First-principles data

ordered TiFeCoIn0.5Ga0.5 (space group P-4m2) | r2SCAN (remark: metallic, and in good metals electrons carry most of the heat) | bulk-to-shear modulus ratio: 1.66 | longitudinal sound velocity: 5.65 km/s | shear-wave speed cs: 3.27 km/s | vm: 3.63 km/s | θ_Debye: 454 K | κph,min: 1.2 W/m·K